{"compound": "AlMe2Cl adsorbed on Ge(100)-(2×1), with one H on each dimer atom", "system": "coverage 0.78 per nm², intact", "method": "HSE06-D3//r2SCAN+rVV10", "remark": "not checked against measurements; counts from the monomer, though the vapour can be largely dimers", "Ead (negative values indicate attraction to the surface) [eV]": -0.82}
{"compound": "BuNH2 adsorbed on TiN(111), with a full layer of NH in the places of the next N", "system": "non-dissociative adsorption, θ = 1.08 nm⁻²", "method": "vdW-DF2", "remark": "not checked against measurements; an idealized termination", "Ead (negative values indicate attraction to the surface) [eV]": -0.49}
{"compound": "Co(CO)3(NO) adsorbed on β-Si3N4(0001) with 6.0 NH2 and 6.0 NH per nm²", "system": "coverage 0.67 per nm², intact", "method": "HSE06-D3//r2SCAN+rVV10", "remark": "not checked against measurements", "Ead (negative values indicate attraction to the surface) [eV]": -0.45}
{"compound": "P(OEt)3 adsorbed on hydroxylated α-Al2O3(0001), with 15.3 bridging OH per nm²", "system": "non-dissociative adsorption, θ = 0.73 nm⁻²", "method": "rev-vdW-DF2//r2SCAN+rVV10", "remark": "not checked against measurements", "Ead (negative values indicate attraction to the surface) [eV]": -0.92}
{"compound": "AsH₃ on the clean rutile SnO₂(110) surface", "system": "non-dissociative adsorption, θ = 0.78 nm⁻²", "method": "HSE06-D3//r2SCAN+rVV10", "remark": "not checked against measurements; depends on the slab's thickness; at best metastable, as a reacted form is lower in r2SCAN+rVV10", "Ead (negative values indicate attraction to the surface) [eV]": -1.26}
{"compound": "N₂ on the 2×1 reconstructed Si(100) surface terminated by one H per dimer atom", "system": "non-dissociative adsorption, θ = 0.85 nm⁻²", "method": "rev-vdW-DF2//r2SCAN+rVV10", "remark": "not checked against measurements", "Ead (negative values indicate attraction to the surface) [eV]": -0.10}
{"compound": "NH₃(ads) on TiSi(210) (Si-term., b < c < a)", "method": "r2SCAN+rVV10//rev-vdW-DF2", "remark": "the same calculation in rev-vdW-DF2 missed its lab check", "adsorption energy, with more negative values meaning stronger binding [eV]": -1.30}
{"compound": "OH on clean Ti(0001)", "system": "non-dissociative adsorption, θ = 0.84 nm⁻²", "method": "RPBE", "remark": "the same calculation in r2SCAN+rVV10 missed its lab check; the slab's magnetism is unchecked; at best metastable, as a reacted form is lower in r2SCAN+rVV10", "Ead (negative values indicate attraction to the surface) [eV]": -5.14}